Simulation summary

| Formula | Symmetry | Case | Method | Result |
|---|---|---|---|---|
| Ta2Fe3Co | R-3m | neutral Ta-on-Fe antisite, 24-atom cell | DFT-r2SCAN | density of electronic states g(E) within roughly 0.4 eV on either side of the Fermi level 1.029 states/eV per atom; near-E_F spin polarization 4.70 %; total magnetic moment per cell 30.91 Bohr magnetons; highest spin moment of any atom 2.473 Bohr magnetons |
| Zr₅Ge₃O | P6₃/mcm | v_Zr⁰ (17-fold site), simulation box of 36 atoms | DFT-r2SCAN | density of electronic states g(E) within roughly 0.4 eV on either side of the Fermi level 0.405 states/eV per atom |